GGA-PBEsol run on Nb5Se4 (I4/m), cell and coordinates from the r²SCAN meta-GGA finished: ballistic conductance per area (across the (001) plane) = 0.446 ×10¹⁵ S/m², ballistic conductance per area (across the (100) plane) = 0.311 ×10¹⁵ S/m², ballistic conductance per area (across the (110) plane) = 0.302 ×10¹⁵ S/m², ballistic conductance per area (across the (101) plane) = 0.436 ×10¹⁵ S/m², ballistic conductance per area (across the (111) plane) = 0.424 ×10¹⁵ S/m²
LAK run on alpha-calcium digermanide, cell and coordinates from the r²SCAN meta-GGA finished: ballistic conductance per area (across the (0001) plane) = 0.0409 ×10¹⁵ S/m², ballistic conductance per area (across the (10-10) plane) = 0.0520 ×10¹⁵ S/m², ballistic conductance per area (across the (11-20) plane) = 0.0534 ×10¹⁵ S/m², ballistic conductance per area (across the (10-11) plane) = 0.0521 ×10¹⁵ S/m²
r2SCAN + SOC run on 1T-rhodium ditelluride (P-3m1), cell and coordinates from the r²SCAN meta-GGA (remark: without dispersion, so weakly bound layers or chains may lie too far apart) finished: ballistic conductance per area (across the (0001) plane) = 0.394 ×10¹⁵ S/m², ballistic conductance per area (across the (10-10) plane) = 0.536 ×10¹⁵ S/m², ballistic conductance per area (across the (11-20) plane) = 0.541 ×10¹⁵ S/m², ballistic conductance per area (across the (10-11) plane) = 0.492 ×10¹⁵ S/m²
GGA-PBEsol run on CuBi (Pmma), r2SCAN-optimized geometry with lattice parameters b < a < c (remark: without dispersion, so weakly bound layers or chains may lie too far apart) finished: ballistic conductance per area (across the (111) plane) = 0.440 ×10¹⁵ S/m²
HSE run on La3Ga4Cl (I4/mcm), cell and coordinates from the r²SCAN meta-GGA finished: ballistic conductance per area (across the (001) plane) = 0.229 ×10¹⁵ S/m², ballistic conductance per area (across the (100) plane) = 0.185 ×10¹⁵ S/m², ballistic conductance per area (across the (110) plane) = 0.177 ×10¹⁵ S/m², ballistic conductance per area (across the (101) plane) = 0.218 ×10¹⁵ S/m², ballistic conductance per area (across the (111) plane) = 0.205 ×10¹⁵ S/m²
GGA-PBEsol run on Y3Cu4Si4 (Immm), r²SCAN geometry, a < b < c setting finished: ballistic conductance per area (across the (001) plane) = 0.187 ×10¹⁵ S/m², ballistic conductance per area (across the (100) plane) = 0.307 ×10¹⁵ S/m², ballistic conductance per area (across the (010) plane) = 0.236 ×10¹⁵ S/m², ballistic conductance per area (across the (110) plane) = 0.309 ×10¹⁵ S/m², ballistic conductance per area (across the (101) plane) = 0.301 ×10¹⁵ S/m², ballistic conductance per area (across the (011) plane) = 0.239 ×10¹⁵ S/m²
LAK run on OsAl (Pm-3m) (remark: not checked against measurements) finished: ballistic conductance per area (across the (001) plane) = 1.25 ×10¹⁵ S/m², ballistic conductance per area (across the (110) plane) = 1.34 ×10¹⁵ S/m², ballistic conductance per area (across the (111) plane) = 1.36 ×10¹⁵ S/m², ballistic conductance per area (mean over all planes) = 1.33 ×10¹⁵ S/m²
GGA-PBEsol run on 211 MAX phase vanadium aluminium carbide (remark: not checked against measurements) finished: ballistic conductance per area (across the (0001) plane) = 0.344 ×10¹⁵ S/m², ballistic conductance per area (across the (10-10) plane) = 0.726 ×10¹⁵ S/m², ballistic conductance per area (across the (11-20) plane) = 0.722 ×10¹⁵ S/m², ballistic conductance per area (across the (10-11) plane) = 0.717 ×10¹⁵ S/m², ballistic conductance per area (mean over all planes) = 0.622 ×10¹⁵ S/m²